## loss of H from cyclo[C(C(CH)(CH3))CHCHC(CH3)CHCH]* to the surface, giving cyclo[C(C(CH)(CH3))CHCHC(CH2)CHCH]* + H*, on Ru(10-11)
RPBE//rev-vdW-DF2 results
remark: not checked against measurements
Δ_rE for separately adsorbed species: -0.30 eV

## Mo (110), bare, reaction [C5HF6O2]* + Mo(CO)6 → [C5HF6O2]Mo(CO)5* + CO at a full inhibitor layer of hexafluoroacetylacetone (enol) (bound by Hhfac → C5HO2F6* + ½ H2; 2.6 per nm²), 1.54 nm² of surface per supercell
optB88-vdW//r²SCAN+rVV10 results
remark: not checked against measurements
ΔE_rxn (separated reactants → adsorbed products): 2.50 eV
ΔE, separated reactants → separated products: 2.51 eV

## the reaction Al(Me-amd)(CH3)2* → Al(Me-amd)(CH3)* + CH3* on Rh(111), Me-amd: N,N'-dimethylacetamidinate
optB88-vdW//rev-vdW-DF2 results
remark: this method puts whole depositions too far uphill
Δ_rE for separately adsorbed species: -0.33 eV

## (101) surface of α-cristobalite SiO2 with a single-silanol density of 4.9 nm⁻², etch step (*O)3ZrF + HCl(g) → (*O)2ZrClF···*OH (HCl adding across the Zr-O back bond; Zr in place of the reacting Si atom), simulation box with 1.63 nm² in-plane area
RPBE//r²SCAN+rVV10 results
remark: not checked against measurements
reaction energy ΔE_r (product relative to isolated reactants): -0.13 eV
reaction energy at the most favourable site found (product relative to separated reactants): -0.50 eV

## BO* dissociation to B* and O* on the Si-terminated NbSi2(10-12) surface
r²SCAN+rVV10//rev-vdW-DF2 results
remark: not checked against measurements; the surface itself rearranges
Δ_rE for separately adsorbed species: -0.74 eV

## the reaction Ta(C2H4)(CH3)3Cl* → Ta(CH3)3Cl* + C2H4* on Al-terminated Al3Ta(110)
rev-vdW-DF2 results
remark: this method puts whole depositions too far uphill
Δ_rE for separately adsorbed species: -0.56 eV

## surface reaction CH3CCH_ads → CH3C_ads + CH_ads on C54 TiSi2(111), Si termination
RPBE//rev-vdW-DF2 results
remark: not checked against measurements
Δ_rE for separately adsorbed species: 0.72 eV